First-principles data

formula & symmetry & method & volume-normalised absorption cross-section of a small spherical particle in water over 400–700 nm [μm²/μm³] & volume-normalised absorption cross-section of a small spherical particle in water over 700–1350 nm [μm²/μm³] \\
\hline
Ir$_3$Si & I4/mcm & r2SCAN & 7.4 & 3.2 \\
TlBa$_5$I$_4$ & I4/m & r²SCAN+rVV10 & 28 & 15 \\
MgPtAl & Pnma & r2SCAN & 24 & 3.2 \\
Hf$_2$IrPd & Cmcm & r2SCAN & 16 & 5.3 \\
γ-Nb$_4$N$_3$ & - & r2SCAN & 14 & 3.8 \\
CaNiSi & C2/m & r2SCAN & 25 & 6.7 \\
Ta$_5$Al$_3$ & Cmmm & r2SCAN & 12 & 4.5 \\
BaSr7Nb8O24 & Pm-3m & r2SCAN & 14 & 52 \\
Cu$_3$Co$_3$Se$_8$ & R$\bar{3}$m & r2SCAN & 19 & 6.7 \\
Mg$_7$Ag$_3$ & C2/m & r2SCAN & 8.4 & 2.4 \\
CuAuGa & Ama2 & r2SCAN & 16 & 3.3 \\
AsTe$_2$ & C2/m & r²SCAN+rVV10 & 8.9 & 3.7 \\